DFT results

ZB InP, P$_{In}$, charge +1, spin 1/2, about C3v symmetry, nucleus: In with 4 P at 2.55 to 2.57 Å, 2.57 Å from the atom with the most spin, mean of 3 alike by HSE06 hybrid DFT (remark: its structure isn't quite that of the measured centre; rough, as it's sensitive to the k-mesh; the isotropic part lacks core polarization) → A(¹¹⁵In) principal value (smallest in magnitude) 5.79 MHz, A(¹¹⁵In) principal value (second largest in magnitude) -8.70 MHz, A(¹¹⁵In) principal value (largest in magnitude) -12.3 MHz
AlF$_3$, recoiling F atom, α-AlF$_3$, 2-fold coordinated by Al, 176-atom supercell at 0 K, recoil along [-0.58 -0.37 0.94 1], 82° from the nearest bond direction, impact parameter 0.9 Å to the F atom 2.8 Å ahead by r²SCAN molecular dynamics (remark: not checked against measurements; from the kinematics of one head-on collision with a free atom) → minimum xenon ion kinetic energy to reach the recoil threshold for any stable defect 40.7 eV, knock-on threshold E$_{th}$ (incident electron energy, any stable defect) 137 keV
B3-type GaN with cation-site occupancies of 8.33% Be and 8.33% Sn, stress-free, Ga$_{40}$Be$_4$Sn$_4$N$_{48}$ SQS supercell, one configuration by r²SCAN+rVV10 → average effective coordination number of Ga 4.0, average bond length of Ga 1.945 Å, average effective coordination number of Sn 4.0, average bond length of Sn 2.047 Å, average effective coordination number of Be 4.0, average bond length of Be 1.816 Å
ALD surface step BH$_3$* + F* → BH$_2$* + HF* on Mo(321) with 10.8 nm⁻² of preadsorbed F, in-plane cell area 1.11 nm² by r²SCAN+rVV10//rev-vdW-DF2 (remark: the same calculation in rev-vdW-DF2 missed its lab check on clean surfaces' barriers) → E$_a$ of the reverse step, with the products adsorbed apart as the reference 0.46 eV
alpha-Al2O3 [R-3c], Co on Al's site, charge +1, spin 1/2, about C3 symmetry, nucleus: Al with 6 O at 1.83 to 2.01 Å, 2.64 Å from the atom with the most spin by DD-PBE0 on HSE06 geometries (remark: the isotropic part lacks core polarization) → isotropic component of the aluminum-27 hyperfine interaction 7.58 MHz, ²⁷Al dipolar hyperfine coupling b (A$_∥$ = a$_{iso}$ + 2b) 1.58 MHz
anatase TiO2 [I41/amd], Cr on Ti's site, charge +2, spin 1, about Cs symmetry, nucleus: Cr with 6 O at 1.62 to 2.06 Å, part of the defect and with the most spin by DD-PBE0 on HSE06 geometries (remark: transition-metal guests' couplings missed their lab check; a lower, rearranged state exists; the ground state is unsure; the orbital term is left out, and may be large) → ⁵³Cr isotropic HFCC a$_{iso}$ 16.5 MHz, axial part (A∥ − A$_{iso}$)/2 of the ⁵³Cr hyperfine tensor 13.9 MHz
splitting of adsorbed SiH$_3$Br into adsorbed SiH$_3$ and one bromine adatom on the silicon-terminated (210) face of HfSi (axis lengths b < c < a) by harmonic transition-state theory on rev-vdW-DF2 (remark: this method missed its lab check on barriers; it probably has a faster way to split) → log10 of the forward rate coefficient in s⁻¹ at 200 °C 7.9, log10 of the forward rate coefficient in s⁻¹ at 300 °C 8.7, log10 of the forward rate coefficient in s⁻¹ at 400 °C 9.3, log10 k$_b$ (s⁻¹ per site, unit coverages) at 300 °C 5.7, log₁₀ of the surface reaction probability per collision from the gas phase at 300 °C 0.0
8-formula-unit perovskite BaZrO$_3$ cell containing 1 Al in place of Zr and 1 H on interstitial sites, stress-free P1 cell, most stable ordering found, pseudocubic frame with a ≤ b ≤ c by DFT-LDA (remark: the same calculation in PBEsol on the r2SCAN+rVV10 structure missed its lab check) → clamped-ion permittivity ε$_∞$,a 4.82, high-frequency relative permittivity ε$_∞$ in the b direction 4.83, high-frequency dielectric constant along c 4.79
TaN [P$\bar{6}$2m], dissolved Li, chemical-potential range limited by precipitation of the pure elements or by vacancies forming spontaneously, without other compounds as competing phases by PBEsol on r²SCAN geometries (remark: the same calculation in r2SCAN missed its lab check; may not be converged with the cell's size; this route is in doubt) → equilibrium activation energy Q for diffusion via Ta vacancies in the Ta-rich limit, measured from its lowest-energy site 7.64 eV, equilibrium activation energy Q for diffusion via Ta vacancies in the N-rich limit, measured from its lowest-energy site 4.95 eV
reaction Pt(CH3)3Cp(g) + CH3CH(CH3)OH(g) → Pt(s) + CH3C(CH3)O(g) + 4 C2H2(g) + 4 H2(g) by r²SCAN+rVV10//rev-vdW-DF2 (remark: this method missed its lab check, putting depositions too far uphill) → reaction energy from total electronic energies 10.23 eV, reaction free energy at 200 °C with each gas at 1 bar 4.40 eV, reaction free energy at 300 °C with each gas at 1 bar 3.42 eV, reaction free energy at 400 °C with each gas at 1 bar 2.43 eV
aqueous HCl-assisted H$_2$O$_2$ oxidation of the Si-H bond of Si(GeH$_3$)$_3$-H, a cluster model for SiGe, 3 additional explicit water molecules, 1 M preassociated etchant, single-step oxidation by ωB97M-V/SMD//B3LYP-D4 (remark: this method missed its lab check; probably too high, as this functional overestimates saddles with a long O-O bond) → gas-phase electronic contribution to ΔG‡ at 25 °C 60.8 kJ/mol, continuum solvation contribution to the Gibbs energy of activation at 25 °C 32.7 kJ/mol, ΔZPVE term in ΔG‡ (25 °C) -7.1 kJ/mol, finite-temperature enthalpy correction to the Gibbs free energy barrier (without ZPVE) at 25 °C 3.5 kJ/mol, entropic contribution (−TΔS‡) to the Gibbs free energy of activation at 25 °C 48.5 kJ/mol
baddeleyite-type HfO$_2$, (Sc$_{Hf}$ + V$_{O}$) complex, on O bonded to 4 Hf at 2.20 Å on average, magnetization 1 μB per cell at charge 0 and 0 μB per cell at charge -1, not the lowest-energy form at charge 0 by HSE06 hybrid DFT → mass-weighted displacement ΔQ between charge states 0 and -1 2.79 amu^½ Å, maximum atomic displacement between charge states 0 and -1 0.11 Å
oxygen vacancy with added NH near the interface of monoclinic HfO$_2$(001) on amorphous SiO$_2$, 2.0 Å into the a-SiO$_2$ from interface 1 by HSE06 hybrid DFT (remark: one site in one model; includes a wider rearrangement of the stack; this method missed its lab check) → +4/+3 transition energy with respect to the valence-band top of monoclinic HfO$_2$ 0.57 eV
W at an Ti site in a-TiSi, site average by RPBE on r²SCAN geometries (remark: not checked against measurements; a learned potential made the glass; only 2 sites gave a value; sites were chosen for an easy hop of the host's atom) → E$_b$(solute–V_Ti), neighbouring pair, positive for attraction -0.12 eV, ΔE$_a$ vs Ti self-diffusion, vacancy hop (barrier difference − binding) 0.51 eV
interstitial Nb in amorphous Hf$_{41}$Si$_{11}$N$_{48}$, geometry-optimized from the largest cavities, site average by r2SCAN meta-GGA (remark: a learned potential made the glass) → QTAIM charge of Nb at the saddle point of the hop with the smallest migration barrier 1.24 e, volume enclosed by the zero-flux surfaces around Nb at the lowest-barrier hop's saddle point 15.6 Å³, magnetic moment of Nb at the easiest hop's saddle 0.1 μ_B, nearest-neighbor distance of Nb at the saddle point of the lowest-barrier hop 2.13 Å
the reaction SiH4* → SiH3* + H* on Si-terminated tetragonal MoSi2(112) precovered with 6.5 I per nm², 1.24 nm² cell by RPBE//rev-vdW-DF2 (remark: not checked against measurements; the surface itself rearranges; the layer rearranges into a lower form than its reference; the layer has a lower arrangement that the search missed) → ΔE$_{rxn}$ (species adsorbed separately) 0.71 eV
clean Al(111) surface, O atom (in CO; bonded to C) of reacted CO2 (split into O (on Al) and CO (on Al)), adsorbed at an areal density of 0.91/nm² by r²SCAN ΔSCF on r²SCAN+rVV10 geometries (remark: its lab check passed, but had no case like this; other products may be lower) → O 1s core-level binding energy (CLBE, Fermi-level reference, aligned to one measured peak) 532.65 eV
4H-SiC, (Ge$_{Si}$ + V$_{Si}$) complex, h-site Si next to h-site Si, N↑ − N↓ equivalent to 3 μB with defect charge -1 and 2 μB with defect charge -2, not the ground-state form but a metastable one at charge -2 by HISS (remark: the spin is unsure; the pair isn't bound at some charges; such barriers missed their lab check, and real ones can be far lower) → ΔE$_b$ for e⁻ capture (Marcus), initial charge state -1 0.08 eV
monoclinic ZrO$_2$, Tc$_{Zr}$, spin-polarized, total moment 1 μB at charge state -2 and 2 μB at charge state -3 by HSE06 hybrid DFT (remark: the spin is unsure; a lower electronic state was found; one charge is never the lowest (negative U); from an extrapolated curve; such values missed their lab check) → structural relaxation energy of the q = -3 state from the atomic positions of the q = -2 state 2.24 eV
β-Ga2O3 [C2/m], Ca on Ga's site next to a vacancy of O, charge +2, spin 1/2, on the Ga site with 4 O at a mean 1.84 Å and the O site with 3 Ga at a mean 1.91 Å, about C1 symmetry, nucleus: Ga with 4 O at 1.83 to 1.86 Å, 3.36 Å from the atom with the most spin by PBEsol on HSE06 geometries (remark: the isotropic part lacks core polarization) → A$_{iso}$(⁶⁹Ga) -20.8 MHz, axial hyperfine coupling constant b of ⁶⁹Ga (with A∥ = a + 2b) 0.73 MHz
HI on Al/Co-terminated CoAl(110) in the presence of preadsorbed iodine (3.3 × 10¹⁴ atoms/cm²), in-plane cell area 0.91 nm² by rev-vdW-DF2 → Bader charge on the adsorbate (net) 0.04 e, ΔΦ$_{ads}$ -0.33 eV, ω$_{max}$ of the adsorbate (harmonic) 1795 1/cm
interstitial H in amorphous In2O3 (in cells of 150 atoms), 18 sampled sites that can trap electrons, Fermi level at the conduction band minimum by HSE06 hybrid DFT (remark: a learned potential made the glass; not checked against measurements) → proportion of sites with a stable charge of +1 100 %
As on Se's site in free-standing monolayer PdSe2 (pentagonal) by r²SCAN+rVV10 (remark: a lower bound, as the guest's own compounds aren't counted; not checked against measurements) → zero-charge defect formation energy, selenium-rich growth conditions, solid As as reference phase 0.72 eV, zero-charge defect formation energy, palladium-rich growth conditions, solid As as reference phase 0.47 eV
bare InAs(110), etch step HCl(g) → Cl (on 1 In) + H (on 1 As) (HCl splitting its H-Cl bond, starting over In and As), 1.57 nm² cell by RPBE//r²SCAN+rVV10 (remark: not checked against measurements) → pre-reaction adsorption energy (negative = favorable) -0.10 eV, reaction energy from separated reactants to product -0.52 eV, energy of the same dissociation from the separated reactants to its lowest product found, which may be bonded otherwise than in the equation -0.69 eV